{"compound": "single gas-phase pair of neutral Rb and Mo atoms", "system": "lowest electronic state found, unrestricted calculation", "method": "scalar-relativistic CCSD(T)", "remark": "unlike r2SCAN's", "net number of unpaired electrons at 1.2 Å": 1}
{"compound": "pair of neutral In atoms in vacuum", "system": "lowest electronic state found, unrestricted calculation", "method": "scalar-relativistic Hartree-Fock", "remark": "unlike r2SCAN's", "net number of unpaired electrons at 0.5 Å": 2}
{"compound": "single gas-phase pair of neutral Xe and Ba atoms", "system": "lowest electronic state found, unrestricted calculation", "method": "scalar-relativistic r2SCAN", "remark": "spin-contaminated, so the true ground state's may differ", "net number of unpaired electrons at 0.8 Å": 0.00}
{"compound": "single gas-phase pair of neutral Kr and Sb atoms", "system": "lowest electronic state found, unrestricted calculation", "method": "scalar-relativistic r2SCAN", "net number of unpaired electrons at 0.7 Å": 3, "net number of unpaired electrons at 0.8 Å": 1, "net number of unpaired electrons at 0.9 Å": 1, "net number of unpaired electrons at 1 Å": 1, "net number of unpaired electrons at 1.1 Å": 1, "net number of unpaired electrons at 1.2 Å": 1}
{"compound": "an isolated pair of neutral Ni and Nb atoms", "system": "lowest electronic state found, spin-unrestricted", "method": "scalar-relativistic PBE0", "remark": "unlike r2SCAN's", "net number of unpaired electrons at 0.6 Å": 3}
{"compound": "single gas-phase pair of neutral C and Fe atoms", "system": "lowest electronic state found, unrestricted calculation", "method": "scalar-relativistic MP2", "remark": "unlike r2SCAN's", "net number of unpaired electrons at 0.2 Å": 0.00, "net number of unpaired electrons at 0.45 Å": 0.00, "net number of unpaired electrons at 0.6 Å": 2, "net number of unpaired electrons at 0.9 Å": 0.00, "net number of unpaired electrons at 1 Å": 0.00, "net number of unpaired electrons at 1.1 Å": 0.00}
{"compound": "single gas-phase pair of neutral Ti and Mo atoms", "system": "lowest electronic state found, unrestricted calculation", "method": "scalar-relativistic r2SCAN", "net number of unpaired electrons at 1.2 Å": 0.00, "net number of unpaired electrons at 1.3 Å": 0.00, "net number of unpaired electrons at 1.4 Å": 0.00, "net number of unpaired electrons at 1.5 Å": 0.00, "net number of unpaired electrons at 1.6 Å": 2}
{"compound": "pair of neutral Ag atoms in vacuum", "system": "lowest electronic state found, unrestricted calculation", "method": "scalar-relativistic MP2", "remark": "unlike r2SCAN's", "net number of unpaired electrons at 1.1 Å": 4}
{"compound": "single gas-phase pair of neutral Kr and Ba atoms", "system": "lowest electronic state found, unrestricted calculation", "method": "scalar-relativistic r2SCAN", "net number of unpaired electrons at 1.6 Å": 2, "net number of unpaired electrons at 1.8 Å": 0.00, "net number of unpaired electrons at 2 Å": 0.00, "net number of unpaired electrons at 2.2 Å": 0.00, "net number of unpaired electrons at 2.4 Å": 0.00, "net number of unpaired electrons at 2.6 Å": 0.00}
{"compound": "single gas-phase pair of neutral He and Ru atoms", "system": "lowest electronic state found, unrestricted calculation", "method": "scalar-relativistic Hartree-Fock", "remark": "unlike r2SCAN's", "net number of unpaired electrons at 0.07 Å": 2, "net number of unpaired electrons at 0.1 Å": 2, "net number of unpaired electrons at 0.2 Å": 2, "net number of unpaired electrons at 1.4 Å": 4, "net number of unpaired electrons at 1.5 Å": 4, "net number of unpaired electrons at 1.6 Å": 4}
{"compound": "an isolated pair of neutral P and Br atoms", "system": "lowest electronic state found, spin-unrestricted", "method": "scalar-relativistic MP2", "remark": "unlike r2SCAN's", "net number of unpaired electrons at 0.6 Å": 2}
{"compound": "an isolated pair of neutral Kr and Sn atoms", "system": "lowest electronic state found, spin-unrestricted", "method": "scalar-relativistic CCSD(T)", "remark": "unlike r2SCAN's", "net number of unpaired electrons at 0.5 Å": 2}
{"compound": "an isolated pair of neutral He and Si atoms", "system": "lowest electronic state found, spin-unrestricted", "method": "scalar-relativistic r2SCAN", "net number of unpaired electrons at 0.05 Å": 2, "net number of unpaired electrons at 0.07 Å": 2, "net number of unpaired electrons at 0.1 Å": 2, "net number of unpaired electrons at 0.125 Å": 2, "net number of unpaired electrons at 0.15 Å": 2, "net number of unpaired electrons at 0.2 Å": 2}
{"compound": "an isolated pair of neutral Cr and Lu atoms", "system": "lowest electronic state found, spin-unrestricted", "method": "scalar-relativistic MP2", "remark": "unlike r2SCAN's", "net number of unpaired electrons at 1.5 Å": 1, "net number of unpaired electrons at 1.8 Å": 5, "net number of unpaired electrons at 2.4 Å": 7}
{"compound": "single gas-phase pair of neutral Mg and Cs atoms", "system": "lowest electronic state found, unrestricted calculation", "method": "scalar-relativistic CCSD(T)", "remark": "unlike r2SCAN's", "net number of unpaired electrons at 0.9 Å": 1}
{"compound": "an isolated pair of neutral Ne and S atoms", "system": "lowest electronic state found, spin-unrestricted", "method": "scalar-relativistic Hartree-Fock", "remark": "unlike r2SCAN's", "net number of unpaired electrons at 0.15 Å": 0.00, "net number of unpaired electrons at 0.2 Å": 0.00, "net number of unpaired electrons at 0.25 Å": 0.00}